DFT results

formula, symmetry, system, theory, mean nearest-neighbour distance [angstrom], vertical distance between the film's topmost and bottommost nuclei [angstrom], shortest interatomic distance [angstrom]
MoRu3Al2, P4/mmm, "(110) surface, 8.4 Å film", r2SCAN meta-GGA, 2.551, 6.596, 2.461